Calculated properties

## clean (0001) surface of hexagonal La$_{2}$O$_{3}$, O atom (bonded to Mo, and to La of the surface; one of 2 alike) of intact adsorbed MoO2Cl2, θ = 0.83 nm⁻²
r²SCAN+rVV10 results
bonded O–Mo distance: 1.72 Å
r(O_ads–La_surf): 2.61 Å
z coordinate relative to the highest non-hydrogen atom of the slab without adsorbate: 2.0 Å